Simulation summary

When Ag$_{6}$NpCl$_{12}$ (space group R$\bar{3}$) is calculated with r²SCAN+U, the electric field gradient V$_{zz}$ at Ag is 3.37 ×10²¹ V/m² and the Ag quadrupolar asymmetry parameter η$_{Q}$ is 0.46.

We ran r²SCAN on Sr$_{2}$Pd$_{4}$Zn$_{3}$Ge (space group P$\bar{4}$m2) and found that its imaginary part of the interband dielectric function at 3 eV is 6.5 and its imaginary part of the interband dielectric function at 5 eV is 4.5.

When V$_{2}$IrPd (space group P4/mmm) is calculated with r²SCAN, the average Bader charge of V is 1.08 e, the average Bader charge of Ir is -1.24 e and the average Bader charge of Pd is -0.92 e.

When 119Sn Mössbauer spectroscopy of V$_{6}$AuSn (space group Pm$\bar{3}$) is calculated with r²SCAN, the Sn Mössbauer shift δ (w.r.t. CaSnO$_{3}$ or SnO$_{2}$) is 1.49 mm/s, the quadrupolar splitting for Sn is -0.17 mm/s, the electric field gradient V$_{zz}$ at Sn is 2.09 ×10²¹ V/m² and the Sn quadrupolar asymmetry parameter η$_{Q}$ is 0.00.